Calculated properties

Within r²SCAN+rVV10, GaTlBr$_4$ in P2$_1$/c, monoclinic is found to have a shortest Ga–Br distance of 2.33 Å and a shortest Tl–Br distance of 3.31 Å. Within r²SCAN, ordered Mg$_{0.5}$Zn$_{0.5}$Ag in Fm$\bar{3}$m, cubic is found to have a bulk elastic modulus of 88 GPa. Within r²SCAN+U, UInCl$_6$ in R$\bar{3}$, rhombohedral is found to have a basal-plane hole effective mass of 10 m_0 and a hole effective mass along c of 2.7 m_0. Within r²SCAN+rVV10, K4Tl3Br8 in C2/m is found to have a theoretical E$_g$^SOC of 0.00 eV. TcVNaS$_3$ in P$\bar{1}$, triclinic was studied in HSE, where its theoretical band-gap energy equals 0.90 eV. ZnTaTi$_2$ in P4/mmm, tetragonal was studied in r²SCAN, where its ΔH$_f$ equals -0.08 eV/atom. Ca2Pd4ZnSi3 in P-4m2 was studied in r²SCAN, where its rigidity modulus equals 28.5 GPa, its Young modulus equals 78.8 GPa, its Poisson's ratio equals 0.38, its density equals 6.14 g/cm³, its bulk modulus B equals 111 GPa and its universal anisotropic index equals 0.97. AuAgTe$_2$ in P4/mmm, tetragonal was studied in r²SCAN, where its imaginary part of the interband dielectric function at 3 eV equals 13 and its imaginary part of the interband dielectric function at 5 eV equals 5.2. Ga$_5$Ba$_5$As in P$\bar{6}$m2, hexagonal was studied in r²SCAN, where its fraction of incident sunlight absorbed by an opaque specimen equals 49 %, its light transmittance τ$_v$ of a 10 nm layer equals 27 %, its width of the hyperbolic region equals 0.00 eV and its average interband contribution to Im(ε) in the 800–2500 nm range equals 20. C10H8CdN2O2S2 in P21/c was studied in r²SCAN+rVV10, where its B/G equals 2.20, its longitudinal sound velocity equals 3.74 km s⁻¹, its transverse sound velocity equals 1.99 km s⁻¹, its average elastic wave velocity v$_m$ equals 2.22 km s⁻¹, its Debye temperature θ$_D$ equals 302 K and its amorphous limit of the lattice thermal conductivity equals 0.89 W/m-K. Within r²SCAN, Al$_{11}$Ba$_3$ in Immm, orthorhombic is found to have an absorption cross section per particle volume (C$_{abs}$/V) for a small sphere immersed in water, 400 to 700 nm of 12 μm²/μm³ and an absorption cross section per particle volume (C$_{abs}$/V) for a small sphere immersed in water, 700 to 1350 nm of 4.4 μm²/μm³. Within r²SCAN, Sn$_3$Pd$_2$Mg$_8$ in Cmmm, orthorhombic is found to have a Pd-4d N(E$_F$) per eV per Pd atom of 0.060, a Sn-5s N(E$_F$) per eV per Sn atom of 0.049 and a Sn-5p N(E$_F$) per eV per Sn atom of 0.48. Within r²SCAN, Sc2Mn2Ge2C in I4/mmm is found to have an average QTAIM charge of Sc of 1.56 e, an average QTAIM charge of Mn of 0.79 e, an average QTAIM charge of Ge of -1.49 e and an average QTAIM charge of C of -1.71 e. ZrHI$_3$ in Ima2, orthorhombic was studied in r²SCAN+rVV10, where its EFG V$_{zz}$ (Zr) equals 12.0 ×10²¹ V/m², its electric field gradient asymmetry η at the zirconium nucleus equals 0.94, its magnitude of the Zr quadrupole coupling constant equals 51.2 MHz, its highest-frequency Zr NQR line equals 13.7 MHz, its EFG V$_{zz}$ (H) equals 0.99 ×10²¹ V/m² and its electric field gradient asymmetry η at the hydrogen nucleus equals 0.17. Mn2Ni4Zn3 in P-3m1 was studied in r²SCAN, where its bare intraband plasma frequency ħω_p equals 5.89 eV, its minimum unscreened ħω_p over polarizations equals 5.61 eV, its lowest bulk plasmon energy equals 14.45 eV, its localised surface plasmon Q factor (−ε$_1$/ε$_2$) for 633 nm light equals 0.18, its fraction of incident sunlight absorbed by an opaque specimen equals 39 % and its light transmittance τ$_v$ of a 10 nm layer equals 29 %. Sn$_2$Ag$_5$Mg$_2$ in Amm2, orthorhombic was studied in r²SCAN, where its imaginary part of the interband dielectric function at 3 eV equals 10 and its imaginary part of the interband dielectric function at 5 eV equals 2.9. Within r²SCAN, SrAu2Sn in Pnma is found to have an absorption cross section per particle volume (C$_{abs}$/V) for a small sphere immersed in water, 400 to 700 nm of 17 μm²/μm³ and an absorption cross section per particle volume (C$_{abs}$/V) for a small sphere immersed in water, 700 to 1350 nm of 4.3 μm²/μm³. Within r²SCAN+rVV10, C$_{24}$H$_{12}$Cl$_4$O$_8$S$_8$ in C2/m, monoclinic is found to have a shortest H–O distance of 1.00 Å, a shortest C–H distance of 1.08 Å, a shortest C–O distance of 1.25 Å, a nearest-neighbour C–C distance of 1.35 Å, a shortest C–S distance of 1.71 Å and a shortest C–Cl distance of 1.73 Å. SrLa7Cu3ZnO16 in P1 was studied in r²SCAN, where its hole effective mass m$_h$* at 11° from [100] equals 3.1 m_0, its effective mass of holes at an angle of 13° to [01$\bar{1}$] equals 3.5 m_0 and its effective mass of holes at an angle of 15° to [011] equals 14 m_0. Within r²SCAN, ordered Hf$_{0.5}$Ti$_{0.5}$Cu$_2$Al in P4/mmm, tetragonal is found to have a CIELAB lightness L* of 71, a color coordinate a* of 5, a b* (CIELAB color) of 5 and a C* value in CIELAB color space of 7. TlCuMnS2 in I-4m2 was studied in r²SCAN shifted to the HSE06 gap, where its theoretical absorption onset energy minus bandgap equals 0.09 eV, its E$_{onset}$ (direct absorption, α = 10/μm) equals 2.56 eV, its linear absorption coefficient (direct transitions, 589 nm) equals 0.00 per μm and its ideal solar cell efficiency for a 0.5 μm thick absorber with direct absorption only equals 17.8 %. Within r²SCAN+U, Mg2FeTa2O8 in C2/c is found to have a B/G of 2.24, a longitudinal sound velocity of 5.88 km s⁻¹, a transverse sound velocity of 3.11 km s⁻¹, an average elastic wave velocity v$_m$ of 3.48 km s⁻¹, a Debye temperature θ$_D$ of 462 K and an amorphous limit of the lattice thermal conductivity of 1.3 W/m-K. TlBiC$_2$O$_6$ in C2/c, monoclinic was studied in r²SCAN, where its m$_h$* along [101] equals 0.58 m_0, its effective mass of holes at an angle of 13° to [10$\bar{1}$] equals 2.9 m_0 and its b-axis hole effective mass equals 10 m_0. Within r²SCAN+rVV10, C$_{15}$H$_{14}$F$_2$N$_2$O in P2$_1$2$_1$2, orthorhombic is found to have an effective electron mass in the c direction of 1.0 m_0, an electron effective mass along [100] of 1.8 m_0 and an electron effective mass m$_e$* along the b direction of 18 m_0. Within r²SCAN, Hf3Zr3ZnSb2 in P-62m is found to have a theoretical band-gap energy of 0.00 eV. Within r²SCAN+rVV10, C$_{16}$H$_{17}$ClN$_4$OS in P$\bar{1}$, triclinic is found to have a C 2p electron count per atom (filled states) of 2.7, a C 2p-band center vs. VBM (occupied states) of -5.19 eV, a H 1s electron count per atom (filled states) of 0.7, a H 1s-band center vs. VBM (occupied states) of -5.85 eV, an O 2p electron count per atom (filled states) of 4.7 and an O 2p-band center vs. VBM (occupied states) of -3.77 eV. C6H8ClN3O2 in P21/c was studied in r²SCAN+rVV10 shifted to the HSE06 gap, where its n(0) equals 1.79, its electronic part of the relative permittivity (ε$_{el}$) equals 3.21, its index of refraction at 589 nm equals 1.86, its long-wavelength birefringence equals 0.394, its birefringence at 589 nm equals 0.509 and its Abbe coefficient equals 12. Within r²SCAN+rVV10, C$_{15}$H$_8$ClNO$_2$ in P$\bar{1}$, triclinic is found to have an elastic tensor component C$_{44}$ of 9.7 GPa, an elastic tensor component C$_{55}$ of 12.8 GPa, an elastic tensor component C$_{66}$ of 7.0 GPa, an elastic tensor component C$_{14}$ of -3.0 GPa, an elastic tensor component C$_{15}$ of 1.1 GPa and an elastic tensor component C$_{16}$ of -3.3 GPa. ThCu$_2$Cs$_2$Te$_4$ in C2/m, monoclinic was studied in r²SCAN+rVV10 shifted to the HSE06 gap, where its refractive index along c* at a wavelength of 589 nm equals 2.75, its index of refraction for b-polarized light (589 nm) equals 3.18 and its refractive index along the a axis at 589 nm equals 3.36. VHfMg$_2$O$_6$ in P1, triclinic was studied in r²SCAN+U, where its average QTAIM charge of Mg equals 1.76 e, its average QTAIM charge of Hf equals 2.67 e, its average QTAIM charge of V equals 2.24 e and its average QTAIM charge of O equals -1.40 e. RhCoBiO$_6$ in P312, trigonal was studied in r²SCAN+U, where its average QTAIM charge of Bi equals 2.31 e, its average QTAIM charge of Co equals 1.57 e, its average QTAIM charge of Rh equals 1.79 e and its average QTAIM charge of O equals -0.94 e. Within r²SCAN+rVV10, SnFr$_6$Cl$_8$ in R$\bar{3}$, rhombohedral is found to have a shortest Sn–Cl distance of 2.86 Å and a shortest Fr–Cl distance of 3.49 Å.